When the Al primary knock-on atom (PKA) in AlN (aluminium nitride) [P6_3mc] (wurtzite phase, primary knock-on atom with 4 N nearest neighbors, 192-atom simulation cell, T = 0 K, initial velocity along [-0.73 1 -0.27 -0.28], 43° from the vector to a nearest neighbor, aimed 1.0 Å wide of the N atom 3.5 Å ahead) is calculated with r2SCAN molecular dynamics (remark: not checked against measurements), the stored energy E_stored of the relaxed displacement damage from a primary knock-on atom of 88.7 eV is 7.54 eV.